First-principles data

orthorhombic SiS2 was studied in hybrid DFT (HSE06), where its electronic permittivity equals 3.85, its refractive index equals 1.96, its birefringence equals 0.350, its reflectance below the gap equals 0.105 and its electronic polarisability equals 8.48 Å³ per formula unit. Within hybrid DFT (HSE06), jarosite (KFe3(SO4)2(OH)6) is found to have an electronic permittivity of 3.09, a refractive index of 1.76, a birefringence of 0.091, a reflectance below the gap of 0.075 and an electronic polarisability of 26.1 Å³ per formula unit. In the lab, it shows a refractive index of 1.82 (jarosite, at 589 nm, mineral) and a size of the birefringence of 0.105 (jarosite, at 589 nm).